Calculated properties

Crystal  Symmetry  Case  Method  Remark  Result
α-quartz SiO2(10-10) at 7.6 vicinal silanol groups/nm²  -  etch step (*O)3Si(OH) + H2O(g) + H2O(g) → (*O)2Si(OH)2 + *OH + H2O(g) (H2O breaking the Si-O back bond, with a second H2O as the proton's relay), computational cell spanning 1.31 nm² in the surface plane  HSE06-D3(BJ)//r2SCAN+rVV10 with a CCSD(T) cluster correction  not checked against measurements; a better way to the gas may need less  energy required to desorb the volatile reaction product 0.72 eV
HfO2  Pca21  N on O's site next to Sc on Hf's site, charge +2, at a 3-fold site of O, C1 symmetry  PBEsol at r2SCAN's lattice  -  average N–O bond length over 2 bonds to the defect N 1.456 Å
Ru(0001)/β-Si3N4(0001) CSL heterointerface containing In  -  Γ = 1/1.58 atoms/nm², 25:3 interface supercell, twisted by 30°, Si3N4 lattice strained 2.6% and 2.6%  GGA-PBEsol  the same calculation in r2SCAN missed its lab check; an idealized interface, with no sites tried inside the Si3N4; the fracture surfaces are metastable  Rice-Wang embrittlement energy per solute atom, signed negative for embrittlers and positive for cohesion enhancers, solute ending up on the Ru fracture surface -1.01 eV
bilayer of GaSe-type GaInTe2 (Te-Ga-In-Te from the bottom) sliding from AbbA BccB to AbbA CaaC stacking  -  stacking listed bottom to top, anions in uppercase  r2SCAN+rVV10  not checked against measurements  magnitude of the electrostatic potential step across a lone GaSe-type GaInTe2 layer on this lattice 0.125 V; change in the potential step ΔV = V(vacuum above) − V(vacuum below) 74.0 mV; switchable 2D sheet polarization (half the size of the change in dipole per area normal to the plane) 0.327 pC/m; interlayer binding energy (in AbbA BccB stacking) 14.54 meV/Å²; sliding barrier (out of AbbA BccB stacking) 21.48 meV per unit cell; sliding barrier per area (out of AbbA BccB stacking) 1.422 meV/Å²
amorphous oxide with a metal composition of In:Ga:Zn = 1:1:4  -  quenched, defect-free, sample ID 5  LAK ΔSCF on r2SCAN geometries  such values missed their lab check; a learned potential made the glass  shift of the mean ΔBE (O 1s − In 3d) from its value in crystalline In2O3 0.16 eV; change in mean [BE(O 1s) − BE(Ga 2p)] vs. crystalline β-Ga2O3 -0.11 eV; shift of the mean ΔBE (O 1s − Zn 2p) from its value in crystalline ZnO -0.28 eV
bare CoSi2(111), ending in a Si-Co-Si trilayer  -  Hf atom (bonded to 4 I, and to Co and 3 Si of the surface) of intact adsorbed HfI4, coverage 0.91 per nm²  r2SCAN ΔSCF on r2SCAN+rVV10 geometries  not checked against measurements; at best metastable, as a reacted form is lower; less sure for a transition metal in a compound  shift in Hf 4f7/2 core ionisation energy (binding energy plus adsorbate-free surface work function) relative to hafnium attached to 4 I in HfI4 gas -2.14 eV; initial-state Hf 4f7/2 binding energy shift (vs. Hf bound to 4 I in gaseous HfI4, work function of the adsorbate-free surface added) 0.18 eV; final-state (FS) term of the Hf 4f7/2 CLS (ref. Hf bound to 4 I in HfI4 gas, adsorbate-free surface WF added) -2.32 eV
elementary step SiH2Cl2* → SiHCl2* + H* on the Co/Si-terminated CoSi(100) surface precovered by 2.6 acac nm⁻²  -  1.56 nm² cell, acac: acetylacetonate  optB88-vdW//rev-vdW-DF2  the same calculation in rev-vdW-DF2 missed its lab check on clean surfaces' barriers; it binds differently on the clean surface; the clean surface's cell may differ in width  ΔΔE_TS (covered − clean, each vs. gas phase) 0.98 eV
bare Mo(110) surface  -  band of the bend of NH bonded to two Mo and N (the lower in wavenumber of 2 such; one mode per cell) at the reacting site after the step N2H4 → NHNH2* + H* (N2H4 dissociates at a bond to H), cell covering 1.1 square nanometres  rev-vdW-DF2  such values missed their lab check in r2SCAN+rVV10; the product may have lower forms  harmonic normal-mode frequency 678 cm⁻¹